Computed values

SrBi2O6 in P-31m by r²SCAN -> total magnetic moment per atom 0.0 Bohr magnetons per atom
Ni2ZrGe in P21/c, no. 14 by r²SCAN -> theoretical density 8.19 g cm⁻³, formation energy with respect to competing phases 69 meV/atom, cohesive energy (E_coh) 5.32 eV/atom, density of states at the Fermi level 0.41 per eV per atom
ScSbSe3 in R3m by the study of doping limits (r²SCAN+rVV10, against HSE06's band edges) -> n-type Fermi-level pinning position below the conduction band edge 0.88 eV, p-type Fermi level limit above Ev -0.52 eV
Sc15In32GaO72 in P3, no. 143 by HSE06 -> theoretical bandgap energy 3.9 eV
Cu2ZnSiSe3S in Pc, (032) surface by r²SCAN (remark: perhaps lowered by a distortion) -> specific surface energy 0.3 J m⁻²
La3MgAlS7 in P63, no. 173 by HSE06 -> theoretical Eg^dir 3.65 eV, theoretical fundamental gap including spin–orbit effects 3.31 eV, theoretical density 4.16 g cm⁻³, formation energy with respect to competing phases -12 meV/atom
inverse spinel Mg2SnO4 in Imma by r²SCAN+U, scaled to measurement -> Eem(Mn²⁺) from r²SCAN+U 2.57 eV
BiGa2S4 in P4/nnc, no. 126 by r²SCAN+rVV10 -> theoretical density 4.71 g cm⁻³, formation energy with respect to competing phases -27 meV/atom, cohesive energy (E_coh) 3.71 eV/atom